adsorbate-free W(110), band of the bend of CH bonded to two C and Ru (mixed with the C-C stretch of CH bonded to two C and Ru; the highest in wavenumber of 6 such; 2 modes per cell) at the reacting site after the step RuCp2 → Ru(C5H5)* + C5H5*, computational cell 1.1 nm² in area; r2SCAN+rVV10 (remark: such values missed their lab check in r2SCAN+rVV10; the product may have lower forms); intensity-weighted band centre (harmonic): 1446 cm^-1; harmonic wavenumber with deuterium substituted for hydrogen: 1330 cm^-1
layered hexagonal (held flat) AlN with O on 6.25% of the anion sites and compensating vacancies on 2.08% of the cation sites, clamped to the wurtzite phase's (0001) plane at -1% biaxial strain, Al47N45O3 cell; r2SCAN+rVV10; cell volume divided by the number of cation sites: 18.14 Å3; lattice constant ratio (c/a): 1.444; (σxx + σyy)/2 with z along the plane normal, tensile positive: -41.0 GPa
grain-boundary diffusion of Ge along the Σ11 (113)[1-10] symmetric tilt boundary of fcc Ir; RPBE (remark: the same calculation in r2SCAN missed its lab check); Q along [1-10] (formation + migration): 2.41 eV; Q along [33-2] (formation + migration): 3.20 eV; minimum activation energy over directions, referenced to bulk diffusion: -0.89 eV; activation energy in the easiest direction minus the bulk value, plus the segregation energy: -1.42 eV
a-InGaZnO (In:Ga:Zn = 10:1:1), O atom (bonded to 3 In and 1 Zn at 2.08 to 2.22 Å), undefected host, quenched structure no. 5; HSE06 on r2SCAN geometries (remark: such values missed their lab check; a learned potential made the glass); ¹⁷O quadrupolar coupling constant C_Q: -4.48 MHz
one bromine atom on suspended defect-free graphene; r2SCAN+rVV10 (remark: r2SCAN+rVV10 missed the one such barrier measured; bonds of the sheet break open; may not be converged); TS energy for crossing the sheet (free-atom reference): 14.23 eV; transition-state energy for passing through the sheet, relative to ½ Br2: 15.39 eV
atomic H adsorbed on Si-terminated CoSi2(111) precovered with 0.7 iPr-dad per nm², 1.49 nm² cell, iPr-dad: 1,4-diisopropyl-1,4-diazabutadiene; rev-vdW-DF2 (remark: this method missed its lab check on clean surfaces); E_form (ref. H2(g)): -0.34 eV
(111)B-oriented InAs with a clean 2×2 surface, reaction In(CH3)3(g) → In(CH3)2* + CH3* (dissociative adsorption) at two atoms of one trimer (bare As and bare As), slab model with a 1.92 nm² lateral cell; ωB97M-V//r2SCAN+rVV10 (remark: not checked against measurements); adsorption energy before reaction (negative if bound): -0.72 eV; reaction energy at the most stable site found, from separated reactants to product: -1.38 eV
a Si vacancy near the interface of HfO2/SiO2 on Si(001), 1.7 Å into the Si from interface 1, the upper (001) face of Si against SiO2, at a site bonded to 4 Si; TASK (remark: one site in one model; one charge is only metastable; includes a wider rearrangement of the stack; not converged with the cell's size; the same calculation in HSE06 missed its lab check); Et − Ev (-1/-2), Si: 1.09 eV
Pt_4/1T-PtSe2 (monolayer), adsorbed without reacting with the surface; GGA-PBEsol (remark: the same calculation in r2SCAN+rVV10 missed its lab check; rests on an intact structure that is metastable against reacting with the surface); heaped or upright form energy, taken relative to the flat-lying form: -0.10 eV
wurtzite CdS (P63mc) with Br on 1.39% of the S sites (2.8×10²⁰ cm⁻³), periodic array of neutral dopants, at the undoped r2SCAN+rVV10 lattice, no spin-orbit coupling; r2SCAN meta-GGA (remark: not checked against measurements); Fermi level position with respect to the conduction band edge (EF − Ec): 0.675 eV
a free-standing (110) film of 4 cation layers cut from non-polar orthorhombic (Pbcn) Hf0.5Zr0.5O2, indexed on a 5.0 × 5.7 × 5.2 Å cell, Hf and Zr in alternate planes, with 2 H2O taken up on each face per 39 Å² cell; r2SCAN on r2SCAN+rVV10 geometries (remark: not checked against measurements; sensitive to the arrangement of H); vacuum-level difference ΔE_vac between the two sides (absolute value): 0.00 eV
ZrO2 (polar orthorhombic, No. 29) doped with Ca and W on 3.12% and 3.12% of the cation sites respectively, cell relaxed to zero stress, single Zr30CaWO64 SQS, all units switched together via the tetragonal structure; GGA-PBEsol (remark: the same calculation in r2SCAN+rVV10 missed its lab check; real films switch at far lower fields); intrinsic coercive field from the maximum slope of the switching path, forward: 8.5 MV/cm; backward intrinsic coercive field (maximum-slope estimate from the switching path): 8.6 MV/cm
a-InGaZnO (In:Ga:Zn = 1:1:2), Zn atom (bonded to 4 O; 3.89 Å from the defect) at an O vacancy holding two H (charge 0; as two H on metals; the missing O was bonded to 1 In, 1 Ga and 2 Zn; nearest metals In at 2.1 Å, Zn at 2.1 Å, Zn at 2.1 Å, Ga at 2.5 Å and Zn at 3.4 Å); r2SCAN meta-GGA (remark: not checked against measurements; a learned potential made the glass; with the core hole its sign may differ); initial-state contribution to the Zn 1s binding energy shift from the average over Zn atoms in the defect-free film: 0.00 eV; Zn 1s BE shift (initial state only, same atom, defective minus pristine): 0.08 eV
amorphous Ga-Zn-O with Ga:Zn = 1:5, O atom (bonded to 1 Ga and 2 Zn; to 1 Ga and 3 Zn without the defect; 2.70 Å from the defect) at an O vacancy holding two H (charge 0; as two H on metals; the missing O was bonded to 2 Ga and 1 Zn; nearest metals Ga at 1.8 Å, Zn at 2.0 Å, Ga at 2.8 Å, Zn at 3.2 Å and Zn at 3.3 Å); HSE06 on r2SCAN geometries (remark: such values missed their lab check; a learned potential made the glass; includes a lasting rearrangement of the glass); ¹⁷O quadrupolar coupling constant C_Q: 4.46 MHz
Si0.5Ge0.5(100) with Si–OH and Ge–H on every dimer, alternating between the two sides of the row, etch step (*GeH)(*Si)2Si(OH) + HF(g) + H2O(g) → (*GeH)(*Si)SiF(OH) + *SiH + H2O(g) (HF breaking the Si-Si back bond, with H2O as the proton's relay), reacting Si initially bonded to O (1.66 Å), Si (2.35 Å), Si (2.36 Å) and Ge (2.47 Å), breaking the 2.35 Å bond, cell area 1.22 nm²; HSE06-D3(BJ)//r2SCAN+rVV10 (remark: not checked against measurements; one random arrangement of the alloy; other bonds change too); energy of the separated products relative to the separated reactants: -0.60 eV; reaction energy from separated reactants to adsorbed products: -1.03 eV
oxidation of the Ge–Se bond in the GeSe cluster model GeH2(OH)-SeGeH3 by H2O2 in aqueous solution, 3 extra explicit H2O, [etchant] = 1 M, multistep oxidation pathway; PBE0-D3(BJ)/SMD//B3LYP-D4 (remark: this method missed its lab check); ΔG of the reactant complex vs. separated reactants (25 °C): 15.4 kJ mol⁻¹; relative Gibbs energy of transition state 1 with respect to the separated reactants, Se-O bond forming, O-O bond breaking and 2 H transfers, at 25 °C: 114.1 kJ mol⁻¹; Gibbs energy of the first intermediate relative to the separated reactants (with the bond whole after the oxidant has split, 25 °C): -85.3 kJ/mol; TS2 free energy vs. free reactants (2 H transfers, 25 °C): -76.3 kJ mol⁻¹; Gibbs energy of the second intermediate relative to the separated reactants (with the bond whole after the oxidant has split, 25 °C): -105.4 kJ/mol; Gibbs energy of the third transition state relative to the separated reactants (Ge-O forms, Ge-Se breaks and H transfer, 25 °C): -85.1 kJ/mol